First-principles data

PbNiCo$_3$O$_8$ (C2/m, #12) was studied in r²SCAN+U, where its calculated energy gap E$_g$ of the lithium-filled host equals 0.79 eV.
CrAsO$_4$ (I4$_1$md, #109) (element: Li) was studied in r²SCAN+U, where its calculated energy gap E$_g$ of the lithium-filled host equals 1.73 eV.